We ran r2SCAN on r2SCAN+rVV10 geometries on the 2-cation-layer free-standing (001) slab of α-PbO2-structured TiO2 (Pbcn) (bare slab, Miller indices for a 4.5 × 5.5 × 4.9 Å cell) (remark: not checked against measurements; the film left that phase as it relaxed, and what it became depends on the search) and found that its slab energy in excess of the bulk crystal divided by the total area of both surfaces is 0.951 J m⁻².
We ran LDA on r2SCAN+rVV10 geometries on a substrate-free Hf0.5Zr0.5O2 film with a thickness of 8 cation layers, cut parallel to the (011) plane of the polar Pca21 crystal (-3% in-plane biaxial strain, no adsorbates, polar axis along [001], Hf and Zr on alternating planes) (remark: not checked against measurements; includes the effect of the field from its faces' net charge; it may have no barrier to the lower form; only metastable) and found that its (E_slab − N·E_bulk)/(2A), with E_bulk at the same strain as the slab is 2.295 J m⁻² and its energy difference ΔE relative to the undeformed monoclinic (P21/c) bulk crystal is 706.4 meV per cation.
We ran r2SCAN+rVV10 on a freestanding ZrO2 membrane with (111) faces and 5 cation layers, derived from the cubic Fm-3m polymorph (1 HF adsorbed on each surface per 45 Å² cell) (remark: not checked against measurements; the film left that phase as it relaxed, and what it became depends on the search) and found that its slab energy in excess of the bulk crystal and free HF at 0 K, divided by the total area of both surfaces is 0.333 J m⁻² and its energy above the monoclinic bulk (space group P21/c), with HF referenced to the free molecule at 0 K is 231.0 meV per cation.
We ran r2SCAN+rVV10 on a substrate-free HfO2 film with a thickness of 3 cation layers, cut parallel to the (111) plane of the polar Pca21 crystal (c-axis polarization, substitution of 2 F for one O on both sides of the slab (4 per side, cell area 45 Å²)) (remark: not checked against measurements; includes the effect of the field from its faces' net charge; it may have no barrier to the lower form; only metastable) and found that its surface excess energy per unit area, averaged over the top and bottom surfaces and referenced to the crystal and free HF and H2O at 0 K is -0.845 J m⁻², its energy with respect to the bulk monoclinic (P21/c) phase and isolated HF and H2O molecules at 0 K is -349.9 meV per cation, its reaction energy relative to the bare film per O replaced by 2 F, consuming HF and releasing H2O (negative if favorable) is -1.769 eV and its E − E_min (E_min: lowest energy found for this film) is 88 meV per cation.